{"compound": "BN", "space_group": "F-43m", "system": "C on N's site next to a vacancy of B, charge 0, spin 1, about C3v symmetry, nucleus: N with 4 B at 1.56 to 1.58 Å, 2.46 Å from the atom with the most spin, mean of 6 alike", "method": "PBEsol on HSE06 geometries", "¹⁴N Fermi contact hyperfine constant [MHz]": 2.61, "dipolar hyperfine coupling T of ¹⁴N (A∥ = A_iso + 2T) [MHz]": 1.27, "e²Qq/h (¹⁴N) [MHz]": 0.21, "atomic spin population (Voronoi partitioning) [electrons]": 0.041}
{"compound": "beta-Si3N4", "space_group": "P63/m", "system": "C on Si's site next to Ge on Si's site, charge -1, spin 1/2, about C1 symmetry, nucleus: N with 2 Si at 1.63 Å, 2.45 Å from the atom with the most spin", "method": "HSE06", "¹⁴N Fermi contact hyperfine constant [MHz]": 17.7, "dipolar hyperfine coupling T of ¹⁴N (A∥ = A_iso + 2T) [MHz]": 1.43, "e²Qq/h (¹⁴N) [MHz]": 0.88, "ηQ": 0.82, "atomic spin population (Voronoi partitioning) [electrons]": 0.034, "l = 0 projected spin population in the atom's PAW sphere [electrons]": 0.006}
{"compound": "wurtzite GaN", "system": "defect pair of gallium-site lithium and lithium at an interstitial site, charge +1, spin 1, about Cs symmetry, nucleus: N with 4 Ga at 1.93 to 1.95 Å, 2.98 Å from the atom with the most spin, mean of 2 alike", "method": "HSE06", "¹⁴N Fermi contact hyperfine constant [MHz]": 1.95, "dipolar hyperfine coupling T of ¹⁴N (A∥ = A_iso + 2T) [MHz]": 1.61, "e²Qq/h (¹⁴N) [MHz]": 0.39, "ηQ": 0.26, "atomic spin population (Voronoi partitioning) [electrons]": 0.057, "l = 0 projected spin population in the atom's PAW sphere [electrons]": 0.002}
{"compound": "wurtzite AlN", "space_group": "P63mc", "system": "Ge on Al's site next to interstitial H, charge +1, spin 1/2, about Cs symmetry, nucleus: N with 4 Al at 1.88 to 1.90 Å, 2.29 Å from the atom with the most spin, mean of 2 alike", "method": "HSE06", "remark": "this charge is never the stable one", "¹⁴N Fermi contact hyperfine constant [MHz]": 9.05, "dipolar hyperfine coupling T of ¹⁴N (A∥ = A_iso + 2T) [MHz]": 3.55, "e²Qq/h (¹⁴N) [MHz]": 0.11, "ηQ": 0.53, "atomic spin population (Voronoi partitioning) [electrons]": 0.063, "l = 0 projected spin population in the atom's PAW sphere [electrons]": 0.004}